Within PBEsol, the band of the O-H stretch of weakly hydrogen-bonded OH bonded to Si (the higher in wavenumber of 2 such; 2 modes per cell) at the reacting site before the step O-H* + Hf(MeCp)2Me(OMe) → O-Hf(MeCp)Me(OMe)* + MeCpH on hydroxylated (101) face of α-cristobalite SiO2 with 4.9 OH nm⁻² present as single silanols (1.6 nm² cell) is found to have a mean length of the bonds involved in the stretch of 0.979 angstrom.